Calculated properties

We ran a thermal average over PBEsol's bands (fitted to HSE06's) on Ag<sub>2</sub>BeGeSe<sub>4</sub> (I-4, No. 82) (carriers: electrons) and found that its m*<sub>cond</sub> (electrons, HSE06 bands) is 0.172 m_0.